[PBEsol] wurtzite BeO [No. 186]: on-site IFC of O (softest axis) = 20.1 eV/Å², intermediate principal on-site spring constant k_mid of oxygen = 20.1 eV/Å², O self-force constant along the stiffest principal axis = 20.2 eV/Å²
[HSE06] 4H-SiC, O_C, 4H, C(h) site, q = +2: on-site IFC of O (softest axis) = 8.7 eV/Å², intermediate principal on-site spring constant k_mid of oxygen = 9.0 eV/Å², O self-force constant along the stiffest principal axis = 9.0 eV/Å²
[r2SCAN] cubic BP, O_P, net charge +1 e: on-site IFC of O (softest axis) = 8.8 eV/Å², intermediate principal on-site spring constant k_mid of oxygen = 12.7 eV/Å², O self-force constant along the stiffest principal axis = 12.7 eV/Å²
[HSE06] Ge, O_Ge, net charge -2, off-centre O in the optimised geometry, akin to an interstitial with an adjacent vacancy (remark: rough, as its electronic state depends on the k-points; rough, as an atom is too loosely held to be harmonic; rough, as it relaxed to another structure than r2SCAN's; that move may be an artifact of one k-point): on-site IFC of O (softest axis) = 1.1 eV/Å², intermediate principal on-site spring constant k_mid of oxygen = 4.0 eV/Å², O self-force constant along the stiffest principal axis = 27.7 eV/Å²
[r2SCAN] GaP, O_i, net charge -2 e: onsite force constant Φii of the oxygen atom along any direction = 10.4 eV/Å²
[PBEsol] AlAs, O_As, defect charge +1, O relaxes away from the ideal site: on-site IFC of O (softest axis) = 4.9 eV/Å², intermediate principal on-site spring constant k_mid of oxygen = 10.3 eV/Å², O self-force constant along the stiffest principal axis = 10.3 eV/Å²
[r2SCAN] GaN, O_i, charge-neutral (remark: rough, as an atom is too loosely held to be harmonic): on-site IFC of O (softest axis) = 2.0 eV/Å², intermediate principal on-site spring constant k_mid of oxygen = 17.9 eV/Å², O self-force constant along the stiffest principal axis = 40.9 eV/Å²
[r2SCAN] InP, O_P, net charge -1 e: onsite force constant Φii of the oxygen atom along any direction = 4.7 eV/Å²
[PBEsol] Si, O_Si, q = -1, S = 1/2, O displaced into an interstitial-vacancy-like configuration (remark: from a small supercell, whose images affect the defect strongly; rough, as an atom is too loosely held to be harmonic; sensitive to a small gap between the defect's levels): on-site IFC of O (softest axis) = 1.6 eV/Å², intermediate principal on-site spring constant k_mid of oxygen = 4.1 eV/Å², O self-force constant along the stiffest principal axis = 34.8 eV/Å²
[HSE06] ZnInGaO4 [No. 160], ordered approximation, O position with 3 Ga + 1 Zn in the first coordination shell: on-site IFC of O (softest axis) = 7.2 eV/Å², intermediate principal on-site spring constant k_mid of oxygen = 18.6 eV/Å², O self-force constant along the stiffest principal axis = 18.6 eV/Å²
[r2SCAN] zinc-blende Ge0.5Si0.5, O_Ge, ordered structural model, charge-neutral, oxygen displaced from the lattice site on relaxation, like an interstitial with an adjacent vacancy: on-site IFC of O (softest axis) = 2.8 eV/Å², intermediate principal on-site spring constant k_mid of oxygen = 5.0 eV/Å², O self-force constant along the stiffest principal axis = 34.4 eV/Å²